With transition-state theory on PBEsol with r2SCAN+rVV10's prefactor, we obtain for a silver adatom on copper (110) (remark: the same calculation in r2SCAN+rVV10 missed its lab check on barriers) a site-to-site jump frequency per path along the second-easiest direction at 25 °C of 1.8e-06 s⁻¹, a site-to-site jump frequency per path along the second-easiest direction at 100 °C of 0.0082 s⁻¹, a site-to-site jump frequency per path along the second-easiest direction at 250 °C of 120 s⁻¹ and a site-to-site jump frequency per path along the second-easiest direction at 400 °C of 24000 s⁻¹.